First-principles data

[DFT (r2SCAN)] BaLaAuTe3 in Cmcm, Co substituting for Au, 1 in 6: calculated widest gap in the density of states around EF = 0.798 eV, calculated HOMO-LUMO energy gap ΔEHL = 0.798 eV
[hybrid DFT (HSE06)] InGa₄AlN₆ in R3, rhombohedral, neutral indium-on-gallium antisite (In_Ga) (site 1 of 2), 24-atom supercell: calculated widest gap in the density of states around EF = 2.902 eV, calculated HOMO-LUMO energy gap ΔEHL = 2.902 eV
[hybrid DFT (HSE06)] Y₂LuAlO₆ in R3̄, rhombohedral, neutral hydrogen in an interstitial position (Hᵢ), 30-atom supercell: calculated widest gap in the density of states around EF = 4.774 eV, calculated HOMO-LUMO energy gap ΔEHL = 0.957 eV, total magnetization of the cell = 1 μB, largest local spin magnetic moment μ_spin = 0.148 μB
[HSE03+SOC] Cs₂PdSb₂ in C2/c, monoclinic: calculated widest gap in the density of states around EF = 1.116 eV, calculated HOMO-LUMO energy gap ΔEHL = 1.116 eV
[DFT (r2SCAN)] Rb₂MnF₅ in P4/mmm, tetragonal (remark: doubtful): calculated widest gap in the density of states around EF = 1.650 eV, calculated HOMO-LUMO energy gap ΔEHL = 1.650 eV
[DFT-PBEsol] LiCO₂ in P2₁/c, monoclinic, neutral missing carbon atom (v_C), 32-atom supercell: calculated widest gap in the density of states around EF = 2.574 eV, calculated HOMO-LUMO energy gap ΔEHL = 2.574 eV
[r2SCAN+rVV10] GaAl₂P₂As in I4̄m2, tetragonal, lead replacing aluminum (Pb_Al), with 5.56% lead: calculated widest gap in the density of states around EF = 1.099 eV, calculated HOMO-LUMO energy gap ΔEHL = 0.000 eV
[HSE06@PBE] K₃SiF₇ in P4/mbm, tetragonal: calculated widest gap in the density of states around EF = 8.553 eV, calculated HOMO-LUMO energy gap ΔEHL = 8.553 eV